Calculated properties

| Crystal | Symmetry | Case | Functional | Result |
|---|---|---|---|---|
| Heusler Co2FeGe | #225 | uniaxially strained by +0.8% along [111] | DFT-PBEsol | lowest optical-branch frequency at the BZ center (negative for an imaginary mode) 204.9 1/cm |
| W2TaN3 | #123 | - | DFT-r2SCAN | lowest optical-branch frequency at the BZ center (negative for an imaginary mode) 114.2 1/cm |
| Ga3Ru2La | #191 | - | DFT-HSE06 | lowest optical-branch frequency at the BZ center (negative for an imaginary mode) 91.40 1/cm |
| Ag2SiS3 | #9 | under 8 GPa | DFT-r2SCAN | lowest optical-branch frequency at the BZ center (negative for an imaginary mode) 36.49 1/cm; mean electronic dielectric constant ε∞ 7.193; static refractive index n(0) averaged over directions 2.682 |